| Crystal | Symmetry | Theory | Result |
|---|---|---|---|
| Hg3PuTe2F6 | C2/m, monoclinic | r²SCAN+rVV10 | formation energy -2.2 eV/atom |
| PaZrI6 | P-31m, trigonal | DFT-HSE06 | calculated least direct gap 1.25 eV |